First-principles data

Calculations on Fe6GaTl in P4/mmm with BEEF-vdW yield an E$_{f}$ of 0.15 eV/atom.

Calculations on HfZrVS$_{6}$ in P312 with PET-OMat-S (machine-learned potential) (remark: doubtful: it includes the strain energy of another functional's geometry) yield an E$_{f}$ of -1.26 eV/atom.